Computed values

Task: estimate the GGA-PBEsol result for Al_Ti in the TiN(001)/m-HfO2(010)/TiN(001) stack with 7.5 excess O per nm² (electrode plane in contact with the oxide, interface 1, first shell of 5 N + 1 O, defect coverage 9.4×10¹³ cm⁻²) (remark: one site in one model; only its sign was checked against measurements).
Answer: ΔΦ_e, positive for increasing effective work function 0.01 eV

Q: What does LAK give for substitutional Cl at the O site in amorphous HfO2 between two Pt(111) electrodes (d = 2.1 Å from the electrode's outermost plane, interface 1, 2 Hf + 1 Pt coordination, 9.9×10¹³ cm^-2) (remark: one site in one model; includes another atom's leaving its site; includes a wider rearrangement of the stack; another form of the defect shifts it differently; run without spin; only its sign was checked against measurements)?
A: The ΔΦ_e, positive for increasing effective work function is -0.44 eV.